Computed values

With DFT-HSE06, we obtain for C on O's site in a stack of amorphous HfO2 between TaN(001) electrodes with 4.8 more O per nm² (2.0 Å from the outermost atomic plane of the electrode at interface 1, coordinated by 2 Hf and 1 Ta, 8.0×10¹³ cm⁻²) (remark: one site in one model) an electrons donated by the defect to the electrode (Bader) of -0.57 and a Bader effective charge of the C atom (negative = electrons gained) of -1.74 e. Calculations on La on Al's site in a stack of amorphous Al2O3 between Mo(110) electrodes (2.7 Å from the electrode's outer plane at interface 1, at a site bonded to 4 O, 8.9×10¹³ per cm²) with DFT-PBEsol (remark: one site in one model) yield an electrons donated by the defect to the electrode (Bader) of -0.03 and a Bader effective charge of the La atom (negative = electrons gained) of 1.92 e. With DFT-PBEsol, we obtain for oxygen vacancy in TiN(111)/a-HfO2/TiN(111) stack with oxygen content raised by 5.2 atoms per nm² (1.6 Å from the outermost atomic plane of the electrode at interface 2, coordinated by 3 Hf and 3 Ti, 8.6×10¹³ cm⁻²) (remark: one site in one model) an electrons donated by the defect to the electrode (Bader) of 0.57. Calculations on Ti in place of Al in the a-Al2O3 stack between TiN(001) electrodes (2.0 Å from the outermost electrode plane at interface 1, site bonded to 4 O, 8.6×10¹³ cm⁻²) with DFT-r2SCAN (remark: one site in one model; the defect moves or rebonds away from this site) yield an electrons donated by the defect to the electrode (Bader) of 0.02, a length of the shortest bond formed by the Ti atom, with O of 1.91 Å and a Bader effective charge of the Ti atom (negative = electrons gained) of 2.00 e. With DFT-PBEsol, we obtain for interstitial N in a stack of orthorhombic Hf0.5Zr0.5O2 between TiN(111) electrodes with 5.6 more O per nm² (interface 2, 1.4 Å from the electrode's surface plane, 6.3×10¹³ /cm²) (remark: one site in one model; the defect moves or rebonds away from this site) an electrons donated by the defect to the electrode (Bader) of -0.88 and a Bader effective charge of the N atom (negative = electrons gained) of -1.64 e. With DFT-HSE06, we obtain for interstitial H in a heterostructure of monoclinic HfO2(001) between Ti3AlC(001) electrodes (interface 1, 1.8 Å from the electrode's surface plane, 7.5×10¹³ /cm²) (remark: one site in one model; run without spin) an electrons donated by the defect to the electrode (Bader) of -0.51 and a Bader effective charge of the H atom (negative = electrons gained) of -0.67 e. Calculations on interstitial O in a stack of amorphous ZrO2 between TiN(001) electrodes (1.9 Å from the electrode's outer plane at interface 1, 8.6×10¹³ per cm²) with DFT-HSE06 (remark: one site in one model; includes another atom's leaving its site) yield an electrons donated by the defect to the electrode (Bader) of -0.01 and a Bader effective charge of the O atom (negative = electrons gained) of -1.33 e. With LAK, we obtain for interstitial H in a stack of a-SiO2 between Mo(110) electrodes, O-enriched by 1.8 per nm² (interface 1, 4.9 Å from the electrode's outer plane, in the amorphous SiO2 film, 8.9×10¹³ /cm²) (remark: one site in one model) an electrons donated by the defect to the electrode (Bader) of -0.30 and a Bader effective charge of the H atom (negative = electrons gained) of 0.65 e. Calculations on an O vacancy in an O-enriched stack of amorphous Al2O3 between W(110) electrodes, 6.2 extra O per nm² (in the a-Al2O3 dielectric, 5.4 Å from the terminating plane of the electrode at interface 1, first shell of 4 Al, density per area 8.8×10¹³ cm⁻²) with LAK (remark: one site in one model; unstable Bader basins) yield an electrons donated by the defect to the electrode (Bader) of 0.98. Calculations on interstitial F in a stack of monoclinic HfO2(010) between Pt(111) electrodes (1.9 Å from the electrode's outer plane at interface 1, 9.4×10¹³ per cm²) with DFT-PBEsol (remark: one site in one model) yield an electrons donated by the defect to the electrode (Bader) of -0.53 and a Bader effective charge of the F atom (negative = electrons gained) of -0.74 e. Calculations on an O vacancy in an O-enriched stack of amorphous HfO2 between W(110) electrodes, 6.2 extra O per nm² (in the a-HfO2 dielectric, 4.0 Å from the terminating plane of the electrode at interface 1, first shell of 4 Hf, density per area 8.8×10¹³ cm⁻²) with DFT-HSE06 (remark: one site in one model; only metastable here) yield an electrons donated by the defect to the electrode (Bader) of 0.00 and a shortest Hf-Hf distance across the vacancy of 3.20 Å. Calculations on N-substituted O site in an a-SiO2 stack with W(110) electrodes on both sides and 1.8 more O per square nanometre (1.3 Å from the outermost atomic plane of the electrode at interface 1, coordinated by 1 Si and 2 W, 8.8×10¹³ cm⁻²) with DFT-PBEsol (remark: one site in one model) yield an electrons donated by the defect to the electrode (Bader) of -0.36 and a Bader effective charge of the N atom (negative = electrons gained) of -1.74 e. Calculations on N on O's site in a stack of amorphous HfO2 and amorphous SiO2 between TiN(001) electrodes with 1.7 more O per nm² (distance 2.1 Å to the electrode's outermost atomic plane, interface 2 with amorphous SiO2, bonds to 1 Si + 1 Ti, 8.6×10¹³ cm⁻²) with LAK (remark: one site in one model) yield an electrons donated by the defect to the electrode (Bader) of -0.22 and a Bader effective charge of the N atom (negative = electrons gained) of -1.73 e. With DFT-PBEsol, we obtain for O_i in an amorphous-SiO2 stack bounded by Ru(0001) electrodes, with 1.1 more O atoms per nm² (interface 2, 1.1 Å from the electrode's surface plane, 10.5×10¹³ /cm²) (remark: one site in one model) an electrons donated by the defect to the electrode (Bader) of -0.81 and a Bader effective charge of the O atom (negative = electrons gained) of -0.85 e. Calculations on substitutional Ti_Hf in a Mo(110)/m-HfO2(010)/Mo(110) stack with 5.6 excess O atoms per nm² (interface 1, m-HfO2 side, 3.2 Å from the electrode's surface plane, site bonded to 7 O, 9.4×10¹³ /cm²) with LAK (remark: one site in one model) yield an electrons donated by the defect to the electrode (Bader) of -0.06 and a Bader effective charge of the Ti atom (negative = electrons gained) of 2.36 e. With LAK, we obtain for F on O's site in a stack of amorphous Ta2O5 between TiN(001) electrodes with 5.2 more O per nm² (2.0 Å from the outermost atomic plane of the electrode at interface 1, coordinated by 1 Ta and 1 Ti, 8.6×10¹³ cm⁻²) (remark: one site in one model) an electrons donated by the defect to the electrode (Bader) of 0.36 and a Bader effective charge of the F atom (negative = electrons gained) of -0.78 e.